Simulation summary

[PBEsol] BaCoGe2Rh (space group I-4m2, No. 119): electrical resistivity at 300 K = 21.2 μΩ cm